First-principles data

At the HSE level, MgBa2Sb2 in Cmc21 shows an electronic contribution to the dielectric constant of 8.53, an index of refraction of 2.92, an optical anisotropy Δn of 0.108, a sub-gap reflectivity R of 0.240 and an electronic dipole polarizability of 32.5 Å³ per formula unit. At the r2SCAN + spin-orbit coupling level, holes in In4Se3S in P63mc (remark: The undoped crystal's own electrons and holes change the coefficient by 10 μV/K or more up to 10¹⁸ per cm³ at 900 K, and the second set's often at heavier doping and lower temperature too. Those values hang on the gap, and on giving electrons and holes the same relaxation time. r2SCAN usually makes a gap too narrow. HSE06 gives these bands a gap of 1.25 eV) shows a Seebeck coefficient at 900 K and a carrier concentration of 1e+18 cm⁻³ of 565 μV K⁻¹, a Seebeck coefficient at 900 K and a carrier concentration of 1e+19 cm⁻³ of 387 μV K⁻¹, a Seebeck coefficient at 900 K and a carrier concentration of 1e+20 cm⁻³ of 193 μV K⁻¹ and a Seebeck coefficient at 900 K and a carrier concentration of 1e+21 cm⁻³ of 48 μV K⁻¹. According to r2SCAN + spin-orbit coupling, NbCu2NaS4 in Ama2 has an intrinsic Seebeck coefficient at 900 K with DOS scattering of -164 μV K⁻¹. At the r²SCAN level, Mg2GeSiN4 in Pmn21 shows an elastic constant C11 of 370 GPa, an elastic constant C12 of 90.4 GPa, an elastic constant C13 of 72.4 GPa, an elastic constant C22 of 327 GPa, an elastic constant C23 of 113 GPa and an elastic constant C33 of 322 GPa. According to r2SCAN+rVV10, AsSe2 in C2 (remark: without LO-TO splitting) has a highest-frequency Γ mode without LO–TO splitting of 278 cm⁻¹. At the r²SCAN level, SrAl2O4 in P63 (at 300 K) shows a median mean free path of heat-carrying phonons of 2.0 nm, a median group speed of heat-conducting phonon modes of 2.1 km s⁻¹ and a median lifetime of heat-carrying phonons of 1.4 ps. At the r²SCAN level, cupric molybdate-III (at 300 K) shows a median vg (heat carriers, lowest-κ direction) of 1.4 km s⁻¹ and a κ-weighted median phonon lifetime for transport along the least conductive direction of 9.7 ps. At the r2SCAN+rVV10 level, ZnCd3Se4 in P-43m (at 300 K) shows a κ_lat of 5.0 W/m·K, an isotopically pure κph of 5.0 W/m·K, a phonon thermal conductivity κph in grains of size 100 nm of 2.5 W/m·K, a phonon thermal diffusivity Dph of 3.3 mm²/s, a ρc_v of 1.49 MJ/(m³ K) and an anharmonic phonon linewidth as a percentage of phonon frequency (weighted by heat capacity) of 2.5. At the r2SCAN+rVV10 level, Sr2Ca2BiSbO in I4mm (at 600 K) shows a grain-interior phonon thermal conductivity parallel to a at 100 nm grain size of 1.6 W/m·K, a b-axis lattice thermal conductivity of a single 100 nm grain of 1.6 W/m·K and a c-axis lattice thermal conductivity of a single 100 nm grain of 0.49 W/m·K. Experiment gives Ti3La2Na2O10 (I4/mmm) a band gap of 3.5 eV (powder). At the r²SCAN level, Ruddlesden–Popper Ti3La2Na2O10 shows a calculated electronic band gap of 2.59 eV. According to r2SCAN+rVV10, CrSe2 in P63/mmc (at 600 K) has a 50% quantile of the κL-weighted phonon frequency distribution for a 100 nm grain size of 77 cm⁻¹ and a 90% quantile of the κL-weighted phonon frequency distribution for a 100 nm grain size of 123 cm⁻¹. According to r2SCAN+rVV10, HgAg2GeTeS3 in Cm (remark: without LO-TO splitting) has a highest-frequency Γ mode without LO–TO splitting of 377 cm⁻¹. At the r²SCAN level, ThCr2Si2-type Co2ScSi2 shows a resistivity ρa at T = 300 K of 19 μΩ cm and an electrical resistivity along the c axis at 300 K of 9.1 μΩ cm. According to r2SCAN+rVV10, ZrOSCl6 in P21/c (remark: has imaginary modes; without LO-TO splitting) has a highest-frequency Γ mode without LO–TO splitting of 1137 cm⁻¹. At the r2SCAN + spin-orbit coupling level, holes in Ba2GeP2 in P21/c (remark: The undoped crystal's own electrons and holes change the coefficient by 10 μV/K or more up to 10¹⁸ per cm³ at 600 K and up to 10¹⁹ at 900 K, and the second set's often at heavier doping and lower temperature too. Those values, of which some even have their sign reversed, hang on the gap, and on giving electrons and holes the same relaxation time. r2SCAN usually makes a gap too narrow. HSE06 gives these bands a gap of 0.94 eV) shows a Seebeck coefficient at 600 K and a carrier concentration of 1e+18 cm⁻³ of 564 μV K⁻¹, a Seebeck coefficient at 600 K and a carrier concentration of 1e+19 cm⁻³ of 455 μV K⁻¹, a Seebeck coefficient at 600 K and a carrier concentration of 1e+20 cm⁻³ of 266 μV K⁻¹ and a Seebeck coefficient at 600 K and a carrier concentration of 1e+21 cm⁻³ of 103 μV K⁻¹. At the r2SCAN+U level, CrVO4-type titanium(III) orthophosphate in Cmcm shows a highest lattice vibrational frequency of 1183 cm⁻¹, a zone-center wavenumber νLO of the highest longitudinal mode of 1182 cm⁻¹, a centroid of the phonon DOS of 505 cm⁻¹, a θD (from mean phonon frequency) of 970 K, a width of the widest forbidden frequency range between phonon bands of 239 cm⁻¹ and a ZPE of 94.0 meV per atom. At the r²SCAN level, IrAgAsO6 in P-31c shows a centroid of the phonon DOS of 366 cm⁻¹, a θD (from mean phonon frequency) of 701 K, a width of the widest forbidden frequency range between phonon bands of 55 cm⁻¹, a ZPE of 68.0 meV per atom and a cV(298 K) of 0.358 J/(g K). According to r²SCAN, Zr4MgO9 in C2/m has a root-mean-square displacement of Mg along one axis at 298 K of 0.081 Å, a root-mean-square displacement of Zr along one axis at 298 K of 0.059 Å and a root-mean-square displacement of O along one axis at 298 K of 0.072 Å. According to r²SCAN, Zr2Se in Pnnm (at 600 K) has a frequency at 50% cumulative lattice thermal conductivity of 69 cm⁻¹ and a frequency at 90% cumulative lattice thermal conductivity of 143 cm⁻¹. According to r²SCAN, Bi2In4S9 in P-3c1 has a hole polaron coupling constant (Froehlich alpha) of 1.65, a hole polaron stabilization energy of 57 meV, a m* (hole polaron) of 1.8 m0 and an average longitudinal optical (LO) phonon energy of 34 meV. At the r²SCAN level, Zr2O9As2 in C2/m shows a highest polar longitudinal optical phonon frequency of 1018 cm⁻¹. According to r²SCAN, Ru2ZnBa3O9 in P-3m1 has a root-mean-square displacement of Ba along one axis at 0 K of 0.034 Å, a root-mean-square displacement of Zn along one axis at 0 K of 0.042 Å, a root-mean-square displacement of Ru along one axis at 0 K of 0.029 Å and a root-mean-square displacement of O along one axis at 0 K of 0.058 Å. According to r2SCAN+rVV10, Sn2MgK2S6 in C2/m (remark: without LO-TO splitting) has a highest-frequency Γ mode without LO–TO splitting of 334 cm⁻¹. At the r2SCAN+U level, PbFeO4B in Pnma shows an enthalpy of formation of -1.99 eV atom⁻¹.